With Boltzmann equation in r2SCAN+rVV10, we obtain for Ba4SiAs4 in P-43n, cubic a fraction of the phonon thermal conductivity carried by interband tunneling at 300 K (r2SCAN BTE) of 21.06 %, a κph anisotropy ratio (max/min, 300 K, r2SCAN-BTE) of 1.00, a lowest directional κL at 300 K (r2SCAN, phonon BTE) of 1.44 W/(m K), an average phonon broadening relative to mode frequency at 300 K from the BTE with the r2SCAN functional of 1.97 % and a direction-averaged lattice thermal conductivity κL at 300 K from dispersion-corrected r2SCAN of 1.44 W/(m K).
Calculations on Al2SiS in I-42d, tetragonal with Boltzmann equation in r2SCAN yield a fraction of the phonon thermal conductivity carried by interband tunneling at 300 K (r2SCAN BTE) of 1.30 %, a κph anisotropy ratio (max/min, 300 K, r2SCAN-BTE) of 1.02, a lowest directional κL at 300 K (r2SCAN, phonon BTE) of 23.66 W/(m K), an average phonon broadening relative to mode frequency at 300 K from the BTE with the r2SCAN functional of 0.85 %, an orientation-averaged phonon thermal conductivity at 300 K from r²SCAN Boltzmann transport calculations of 24.00 W/(m K) and a r²SCAN κl,avg at T = 300 K and grain size d = 20 nm of 5.98 W/(m K).
Calculations on MgCd4O5 in I-4 with Boltzmann equation in r2SCAN yield a fraction of the phonon thermal conductivity carried by interband tunneling at 300 K (r2SCAN BTE) of 1.93 %, a κph anisotropy ratio (max/min, 300 K, r2SCAN-BTE) of 1.26, a lowest directional κL at 300 K (r2SCAN, phonon BTE) of 6.60 W/(m K), an average phonon broadening relative to mode frequency at 300 K from the BTE with the r2SCAN functional of 1.31 % and an average lattice thermal conductivity at 300 K (r2SCAN) of 7.75 W/(m K).
Calculations on MgAl2SiN4 in I-42m, tetragonal with Boltzmann equation in r2SCAN yield a fraction of the phonon thermal conductivity carried by interband tunneling at 300 K (r2SCAN BTE) of 0.00 %, a κph anisotropy ratio (max/min, 300 K, r2SCAN-BTE) of 1.06, a lowest directional κL at 300 K (r2SCAN, phonon BTE) of 118.84 W/(m K), an average phonon broadening relative to mode frequency at 300 K from the BTE with the r2SCAN functional of 0.20 % and an average lattice thermal conductivity at 300 K (r2SCAN) of 123.4 W/(m K).
Calculations on Ca3Ta2O8 in I41/a with Boltzmann equation in r2SCAN yield a fraction of the phonon thermal conductivity carried by interband tunneling at 300 K (r2SCAN BTE) of 35.66 % and an average phonon broadening relative to mode frequency at 300 K from the BTE with the r2SCAN functional of 3.54 %.
Calculations on Ca3CdO4 in Pmmn, orthorhombic with Boltzmann equation in r2SCAN yield a fraction of the phonon thermal conductivity carried by interband tunneling at 300 K (r2SCAN BTE) of 2.36 %, a κph anisotropy ratio (max/min, 300 K, r2SCAN-BTE) of 2.77, a lowest directional κL at 300 K (r2SCAN, phonon BTE) of 8.89 W/(m K), an average phonon broadening relative to mode frequency at 300 K from the BTE with the r2SCAN functional of 1.89 % and an orientation-averaged phonon thermal conductivity at 300 K from r²SCAN Boltzmann transport calculations of 14.56 W/(m K).
With Boltzmann equation in r2SCAN+rVV10, we obtain for Cu3GaTe4 in Pmn2_1, orthorhombic a fraction of the phonon thermal conductivity carried by interband tunneling at 300 K (r2SCAN BTE) of 1.36 % and an average phonon broadening relative to mode frequency at 300 K from the BTE with the r2SCAN functional of 1.12 %.
With Boltzmann equation in r2SCAN+D4, we obtain for AsSe2 in C2, monoclinic a fraction of the phonon thermal conductivity carried by interband tunneling at 300 K (r2SCAN BTE) of 12.66 %, an orientation-averaged phonon thermal conductivity at 300 K from r²SCAN Boltzmann transport calculations of 0.86 W/(m K), a mean relative phonon linewidth at 300 K (dispersion-corrected r2SCAN) of 2.6 %, a lowest directional κL at 300 K (r2SCAN, phonon BTE) of 0.24 W/(m K) and a κ_lat anisotropy (most conductive over least conductive direction) at T = 300 K in r2SCAN with a dispersion correction of 5.25.
With Boltzmann equation in r2SCAN, we obtain for Sr2TmTaO6 in P2_1/c, monoclinic a fraction of the phonon thermal conductivity carried by interband tunneling at 300 K (r2SCAN BTE) of 14.43 %, a κph anisotropy ratio (max/min, 300 K, r2SCAN-BTE) of 1.06, a lowest directional κL at 300 K (r2SCAN, phonon BTE) of 3.36 W/(m K), an average phonon broadening relative to mode frequency at 300 K from the BTE with the r2SCAN functional of 2.93 % and an average lattice thermal conductivity at 300 K (r2SCAN) of 3.43 W/(m K).
Calculations on Cu2BeGeTe4 in I-4, tetragonal with Boltzmann equation in r2SCAN yield a fraction of the phonon thermal conductivity carried by interband tunneling at 300 K (r2SCAN BTE) of 0.49 %, a ratio of the largest to the smallest principal lattice thermal conductivity at 300 K calculated with r2SCAN of 1.1, a κ_lat along the lowest-conductivity axis (T = 300 K, r²SCAN) of 10.91 W/(m K), an average frequency-normalised phonon broadening at 300 K at the r2SCAN level of 1.0 % and an orientation-averaged phonon thermal conductivity at 300 K from r²SCAN Boltzmann transport calculations of 11.65 W/(m K).
Calculations on CdZnPb2As4 in I-4 with Boltzmann equation in r2SCAN+rVV10 yield a fraction of the phonon thermal conductivity carried by interband tunneling at 300 K (r2SCAN BTE) of 0.77 % and an average phonon broadening relative to mode frequency at 300 K from the BTE with the r2SCAN functional of 1.00 %.
With Boltzmann equation in r2SCAN, we obtain for Cd2Ge2AsP3 in C2, monoclinic a fraction of the phonon thermal conductivity carried by interband tunneling at 300 K (r2SCAN BTE) of 0.51 %, a κph anisotropy ratio (max/min, 300 K, r2SCAN-BTE) of 1.14, a lowest directional κL at 300 K (r2SCAN, phonon BTE) of 9.90 W/(m K), an average phonon broadening relative to mode frequency at 300 K from the BTE with the r2SCAN functional of 0.84 % and an orientation-averaged phonon thermal conductivity at 300 K from r²SCAN Boltzmann transport calculations of 10.53 W/(m K).